Relaxed structures from a DFT study of an ordered monolayer of the amine C10H6F17N (R-NH2 → RNH2*, R = 1H,1H,2H,2H-perfluorodecyl) on bare rutile GeO2(110)

They can include metastable forms, forms that only their symmetry keeps from distorting, and reference structures, such as a clean host or a free molecule. Many lattices were held, and may come from another functional. Learned potentials proposed many of the starting structures, and made any amorphous part.

A slab (20 C, 34 F, 40 Ge, 12 H, 2 N and 80 O atoms), relaxed in rev-vdW-DF2 with the first 60 atoms held:
188
Lattice="-12.9447 -1.6804 0 1.3176 -6.7217 0 0 0 48" pbc="T T F"
O -2.831 -5.881 1
O -11.125 -4.201 1
O -0.506 -4.201 1
O -8.799 -2.521 1
O -6.474 -0.84 1
Ge -3.994 -6.722 2.066
Ge -1.668 -5.041 2.066
Ge -9.962 -3.361 2.066
Ge 0.657 -3.361 2.066
Ge -7.637 -1.68 2.066
O -7.464 -6.819 2.163
O -11.143 -6.626 2.162
O -0.524 -6.626 2.162
O -5.138 -5.138 2.163
O -8.818 -4.945 2.162
O -2.813 -3.458 2.163
O -6.492 -3.265 2.162
O -11.107 -1.777 2.163
O -0.488 -1.777 2.163
O -4.167 -1.585 2.162
Ge -9.303 -6.722 2.459
Ge -6.978 -5.041 2.459
Ge -4.652 -3.361 2.459
Ge -2.327 -1.681 2.459
Ge -0.002 0 2.459
O -2.831 -5.882 3.44
O -11.125 -4.202 3.44
O -0.506 -4.202 3.44
O -8.8 -2.521 3.44
O -6.474 -0.841 3.44
O -9.304 -6.722 4.256
O -6.978 -5.041 4.256
O -4.653 -3.361 4.256
O -2.328 -1.681 4.256
O -0.002 0 4.256
Ge -2.832 -5.882 5.282
Ge -11.126 -4.202 5.282
Ge -0.506 -4.202 5.282
Ge -8.8 -2.521 5.282
Ge -6.475 -0.841 5.282
O -7.034 -7.414 5.39
O -11.574 -6.03 5.391
O -0.955 -6.03 5.391
O -4.708 -5.734 5.39
O -9.249 -4.35 5.391
O -2.383 -4.053 5.39
O -6.923 -2.669 5.391
O -10.677 -2.373 5.39
O -0.058 -2.373 5.39
O -4.598 -0.989 5.391
Ge -10.467 -7.562 5.512
Ge -8.141 -5.882 5.512
Ge -5.816 -4.201 5.512
Ge -3.49 -2.521 5.512
Ge -1.165 -0.841 5.512
O -9.304 -6.722 6.677
O -6.978 -5.042 6.677
O -4.653 -3.361 6.677
O -2.328 -1.681 6.677
O -0.002 -0.001 6.677
O -2.81 -5.873 7.269
O -11.121 -4.208 7.286
O -0.503 -4.207 7.293
O -8.796 -2.523 7.296
O -6.491 -0.86 7.271
Ge -3.993 -6.725 8.396
Ge -1.647 -5.03 8.5
Ge -9.949 -3.354 8.48
Ge 0.646 -3.373 8.479
Ge -7.655 -1.697 8.505
O -7.427 -6.868 8.574
O -11.175 -6.583 8.589
O -0.557 -6.581 8.588
O -5.104 -5.189 8.553
O -8.847 -4.901 8.591
O -2.776 -3.51 8.566
O -6.527 -3.221 8.586
O -11.072 -1.826 8.571
O -0.454 -1.826 8.573
O -4.201 -1.539 8.565
Ge -9.299 -6.729 8.678
Ge -6.976 -5.044 8.68
Ge -4.65 -3.366 8.668
Ge -2.324 -1.688 8.677
Ge -0.001 -0.003 8.681
O -5.14 -7.543 9.698
O -2.857 -5.896 9.69
O -11.13 -4.196 9.699
O -0.502 -4.199 9.802
O -8.808 -2.517 9.808
O -4.64 -3.375 10.54
O -2.323 -1.707 10.549
O -9.278 -6.753 10.554
O -6.954 -5.058 10.56
O -12.937 -1.694 10.561
Ge -2.84 -5.897 11.48
Ge -11.122 -4.212 11.479
Ge -6.457 -0.842 11.491
O -1.024 -6.051 11.778
O -11.556 -5.979 11.812
O -9.305 -4.353 11.803
Ge -0.513 -4.223 11.763
O -2.39 -4.134 11.794
O -6.899 -2.61 11.769
Ge -8.796 -2.529 11.766
O -4.623 -0.948 11.843
Ge -10.457 -7.569 11.902
O -6.95 -7.424 11.858
Ge -8.127 -5.889 11.892
O -4.672 -5.791 11.862
Ge -5.798 -4.196 11.907
Ge -3.484 -2.541 11.901
O -10.678 -2.446 11.852
O 0.012 -2.396 11.854
Ge -1.161 -0.858 11.897
O -9.255 -6.774 13.033
O 1.267 -6.661 13.042
O -7.016 -4.969 13.037
O -4.643 -3.363 13.03
O -2.295 -1.735 13.027
N -0.403 -4.353 13.815
N -8.568 -2.635 13.833
H 0.254 -5.157 13.92
H -7.824 -3.364 13.884
H -2.01 -6.606 14.147
H 0.099 -3.505 14.1
H -8.161 -1.728 14.089
H -2.474 -4.046 14.211
H -10.644 -2.767 14.277
H -9.662 -5.141 14.396
C -1.604 -4.503 14.699
C -9.682 -2.966 14.773
C -1.85 -5.973 15.038
C -9.555 -4.423 15.231
F -5.461 -1.384 15.227
F -4.166 -5.534 15.399
H -0.975 -6.407 15.55
F -10.928 -7.003 15.64
H -1.411 -3.938 15.624
H -9.618 -2.288 15.637
H -8.56 -4.599 15.674
F -11.866 -4.456 15.798
C -3.046 -6.115 15.953
C -10.586 -4.746 16.282
C -4.724 -0.884 16.274
F -3.566 -1.606 16.372
C -10.572 -6.244 16.726
F -9.284 -6.562 17.068
F -5.362 -3.449 17.134
F -7.386 -2.532 17.083
F -2.806 -5.461 17.153
F -0.464 -0.402 17.165
F -10.417 -3.966 17.4
F -5.228 -6.898 17.641
F 0.168 -4.492 17.615
C -5.536 -1.094 17.591
C -6.171 -2.531 17.729
C -11.515 -6.611 17.924
C -11.587 -8.145 18.255
F -7.198 -5.035 18.317
F -11.636 -1.857 18.49
F -4.697 -0.886 18.648
F -1.773 -2.123 18.657
F -11.076 -5.962 19.038
C -6.393 -2.96 19.22
F -0.751 -6.235 19.36
C -7.342 -4.204 19.394
F -8.63 -3.76 19.431
C 0.473 -6.818 19.508
C -1.064 -1.637 19.718
F -5.174 -3.259 19.753
F 0.158 -2.248 19.752
F -6.935 -1.91 19.904
F -8.343 -6.934 20.013
F -2.587 -4.159 20.185
F -5.874 -5.699 20.537
F 1.086 -6.307 20.613
C -7.052 -5.03 20.691
C -1.837 -2.02 21.027
F -3.08 -1.46 20.984
C -8.14 -6.092 21.055
C -2.012 -3.561 21.25
F -9.31 -5.507 21.383
F -0.814 -4.142 21.485
F -6.947 -4.164 21.743
F -7.704 -6.81 22.113
F -1.172 -1.537 22.115
F -2.801 -3.748 22.33

A slab (20 C, 34 F, 40 Ge, 12 H, 2 N and 80 O atoms), relaxed in rev-vdW-DF2 with the first 60 atoms held:
188
Lattice="3.3333 10.0826 0 -8.2938 1.6804 0 0 0 48" pbc="T T F"
O -4.149 0.84 1
O -1.823 2.521 1
O 0.502 4.201 1
O -5.466 7.562 1
O -3.141 9.242 1
Ge -2.986 1.681 2.066
Ge -0.66 3.361 2.066
Ge 1.665 5.041 2.066
Ge -4.303 8.402 2.066
Ge -1.978 10.083 2.066
O -6.456 1.584 2.163
O 0.484 1.776 2.162
O -4.131 3.264 2.163
O -1.805 4.945 2.163
O -5.484 5.137 2.162
O 0.52 6.625 2.163
O -3.159 6.818 2.162
O -0.833 8.498 2.162
O -5.448 9.986 2.163
O 1.492 10.179 2.162
Ge -0.002 0 2.459
Ge -5.97 3.361 2.459
Ge -3.645 5.041 2.459
Ge -1.319 6.722 2.459
Ge 1.006 8.402 2.459
O -4.149 0.84 3.44
O -1.824 2.52 3.44
O 0.502 4.2 3.44
O -5.466 7.561 3.44
O -3.141 9.242 3.44
O -0.002 0 4.256
O -5.971 3.361 4.256
O -3.645 5.041 4.256
O -1.32 6.722 4.256
O 1.006 8.402 4.256
Ge -4.149 0.84 5.282
Ge -1.824 2.52 5.282
Ge 0.502 4.201 5.282
Ge -5.467 7.561 5.282
Ge -3.141 9.242 5.282
O -2.272 0.692 5.391
O 0.053 2.372 5.391
O -3.701 2.668 5.39
O -1.375 4.349 5.39
O -5.915 5.733 5.391
O 0.95 6.029 5.39
O -3.59 7.413 5.391
O -1.264 9.094 5.391
O -5.018 9.39 5.39
O -2.693 11.07 5.39
Ge -7.133 2.52 5.512
Ge -4.808 4.201 5.512
Ge -2.482 5.881 5.512
Ge -0.157 7.562 5.512
Ge 2.168 9.242 5.512
O -0.002 -0.001 6.677
O -5.971 3.36 6.677
O -3.645 5.041 6.677
O -1.32 6.721 6.677
O 1.006 8.402 6.677
O -4.161 0.857 7.293
O -1.854 2.521 7.274
O 0.509 4.23 7.272
O -5.481 7.577 7.294
O -3.153 9.258 7.288
Ge -0.667 3.367 8.401
Ge -3.014 1.673 8.506
O 0.444 1.835 8.535
Ge -6.615 6.744 8.505
O -3.2 6.871 8.544
Ge -4.324 8.399 8.483
Ge -1.971 10.098 8.483
O -6.43 1.546 8.602
O -4.104 3.227 8.604
O -1.776 4.902 8.585
O -5.526 5.192 8.558
O 0.547 6.587 8.608
O -0.871 8.551 8.556
O -5.423 9.949 8.606
O 1.448 10.234 8.554
Ge -0.013 0.015 8.665
Ge -5.98 3.37 8.671
Ge -3.655 5.057 8.673
Ge -1.332 6.732 8.668
Ge 0.996 8.415 8.685
O -1.795 2.52 9.703
O 0.489 4.176 9.7
O -3.127 9.22 9.703
O -5.457 7.551 9.804
O -0.812 10.912 9.803
O -0.053 0.084 10.539
O -6.017 3.414 10.55
O -3.674 5.109 10.545
O -1.371 6.765 10.547
O 0.961 8.464 10.562
Ge -1.829 2.543 11.496
Ge 0.473 4.221 11.491
Ge -3.162 9.264 11.484
O -3.654 2.698 11.732
O 0.907 5.998 11.731
O -4.989 9.413 11.743
O -2.728 11.042 11.735
Ge -4.177 0.872 11.78
O -1.364 4.325 11.823
Ge -5.501 7.587 11.78
O -2.29 0.788 11.897
Ge -7.159 2.538 11.905
O 0.006 2.451 11.891
Ge -4.818 4.235 11.85
O -6.01 5.772 11.884
Ge -2.498 5.922 11.935
O -3.616 7.512 11.907
Ge -0.193 7.579 11.877
O -1.342 9.144 11.894
Ge 2.166 9.289 11.887
O 0.001 0.005 13.036
O -5.933 3.334 13.018
O -3.68 5.066 13.014
O -1.302 6.724 13.045
O 1.023 8.382 13.012
H -4.964 2.082 13.741
N -4.342 1.232 13.813
H 2.073 7.124 13.773
N -5.686 7.902 13.829
H -3.422 1.558 14.13
H -4.75 8.107 14.198
H 1.02 4.888 14.251
H -2.355 9.768 14.345
H -5.042 5.319 14.533
H -0.063 8.825 14.698
C -6.409 6.999 14.777
C -1.58 10.382 14.829
C -5.546 5.872 15.338
F -2.026 0.859 15.353
C -0.554 9.445 15.466
H 1.476 5.938 15.592
F -3.565 7.192 15.646
H -2.081 10.989 15.6
H -6.195 5.17 15.887
F -3.308 4.302 15.976
F 2.109 8.419 16.05
H -1.082 8.78 16.168
C 0.532 10.18 16.225
C -4.482 6.356 16.297
F -1.373 5.854 16.749
C -3.659 5.199 16.947
C 1.508 9.227 16.985
F -0.097 0.81 17.115
F -3.337 0.984 17.139
F -5.033 7.11 17.313
F -3.869 10.149 17.295
C -2.351 5.649 17.687
F -4.482 4.559 17.838
F 0.76 8.434 17.812
C 2.619 9.922 17.854
F -1.928 3.353 18.202
F 0.475 4.333 18.161
F -2.582 6.826 18.338
C -4.558 10.624 18.38
F -6.188 2.181 18.662
C -1.825 4.605 18.735
F -1.333 0.424 18.918
F -1.904 9.572 18.948
F -5.153 9.578 19.021
C -0.327 4.844 19.147
F -0.1 6.185 19.249
C -3.521 11.292 19.358
F -3.838 1.592 19.851
F -2.609 4.68 19.85
F -6.26 4.624 19.976
C -2.459 10.303 19.96
F -6.046 6.82 20.238
F -7.527 1.781 20.396
C 0.067 4.175 20.51
F -0.501 2.934 20.572
C -6.678 5.7 20.699
C -1.295 11.01 20.739
F 0.058 9.018 20.762
F -3.096 9.452 20.817
F -0.429 4.94 21.526
C -0.375 10.032 21.548
F -5.148 1.828 21.625
F -2.635 0.64 21.994
F -4.92 5.126 22.182
C -6.225 5.477 22.177
F -1.028 9.514 22.608
F -6.947 4.485 22.746
F -6.371 6.605 22.903
